Calculated properties

According to r2SCAN+U, the (10-1) surface of Cs2CrH4F10 (P21/c) (top layer F, then F and H) has a theoretical gap at face of 0.99 eV.
At the r2SCAN+rVV10 level, the (10-11) surface of Rb3Nb2Br9 (P63/mmc) (ending in Br over Rb) shows a theoretical gap at face of 0.29 eV.
According to r2SCAN meta-GGA, the (100) surface of zircon-type ScAsO4 (I41/amd) (ending in O over ScAsO2) has a theoretical gap at face of 4.34 eV.
At the r2SCAN meta-GGA level, the (10-10) surface of ZnS (P63mc) (ending in Zn5S5 over Zn6S6) shows a theoretical gap at face of 0.86 eV.
According to r2SCAN meta-GGA, the (11-20) surface of CdAl4As4Se (R3m) (ending in CdAl4As4Se over CdAl4As4Se) has a theoretical gap at face of 1.48 eV.
At the r2SCAN meta-GGA level, the (010) surface of Ca3In2P4 (Pnnm) (top layer Ca, then P) shows a theoretical gap at face of 1.15 eV.
At the r2SCAN+rVV10 level, the (011) surface of Sn2P2Se6 (P21/c) (top layer Se, then Sn) shows a theoretical gap at face of 1.36 eV.
According to r2SCAN meta-GGA, the (11-20) surface of SiO2 (P6222) (top layer half a plane of Si, then 2 O) has a theoretical gap at face of 6.01 eV.